First-principles data

Task: estimate the GGA-PBEsol result for tetragonal In2CaSi2 [P4mm] (biaxially strained by +3% in the (001) plane).
Answer: cell volume per atom 28 Å³ per atom

Task: estimate the PBE+D3(BJ) result for trigonal MoTiS3Se [P3m1].
Answer: cell volume per atom 18 Å³ per atom

Q: What does MACE-MPA-0 (machine-learned potential) give for BeZnSeTe [P3m1] (-1.5% biaxial strain in the (0001) plane)?
A: The cell volume per atom is 23 Å³ per atom.

Task: estimate the MEAM (force field) result for monoclinic CuCo7 [C2/m] (remark: without LO-TO splitting).
Answer: highest-frequency Γ mode without LO–TO splitting 259 cm^-1

Q: What does PET-MAD-S 1.6 (machine-learned potential) give for hexagonal TiLu2Ba [P-6m2]?
A: The elastic stiffness c11 is 44.43 GPa, the elastic stiffness c12 is 54.54 GPa, the elastic stiffness c13 is 17.47 GPa, the elastic stiffness c33 is 79.43 GPa and the elastic stiffness c44 is 3.29 GPa.

Q: What does PET-OMat-S (machine-learned potential) give for monoclinic Ni3IrSi4 [Cc] (under uniaxial strain of +0.8% in the [001] direction)?
A: The cell volume per atom is 13 Å³ per atom.

Q: What does AM05 give for hexagonal Ag3Sb [P-6m2] (biaxially strained by -2% in the (0001) plane)?
A: The E(ε) − E(0) is 7.631 meV per atom and the average in-plane stress (σxx + σyy)/2 (tensile > 0) is -3.395 GPa.

Task: estimate the rSCAN result for SiSeBr2 [C2/m].
Answer: electronic density of states near the Fermi level (within about 0.2 eV) 0.235 states/eV per atom

Q: What does SevenNet-l3i5 (machine-learned potential) give for orthorhombic ordered Pd2Ge0.5Si0.5 [Pmc21]?
A: The G_Hill is 24.32 GPa, the aggregate Young's modulus Y (VRH) is 69.30 GPa, the Hill-averaged Poisson ratio is 0.425, the speed of sound (longitudinal, polycrystalline) is 4.387 km s⁻¹, the shear sound speed (polycrystalline) is 1.584 km s⁻¹ and the θD from elastic constants is 217.1 K.

Q: What does EAM (force field) give for orthorhombic NiCo4Fe5 [Cmmm] (biaxially strained by +1.6% in the (001) plane)?
A: The E(ε) − E(0) is 2.089 meV per atom and the average in-plane stress (σxx + σyy)/2 (tensile > 0) is 1.899 GPa.

Task: estimate the LDA result for orthorhombic SbGa2P2As [Imm2].
Answer: electronic density of states near the Fermi level (within about 0.2 eV) 0.155 states/eV per atom

Task: estimate the GGA-PBEsol result for tetragonal GaAlB2As4 [P-42m].
Answer: density 4.839 g/cm³, avg. NN distance rNN 2.212 Å, lattice parameter along the a axis 5.154 Å, c 5.399 Å and mean As-site bond distance (CN = 4) 2.274 Å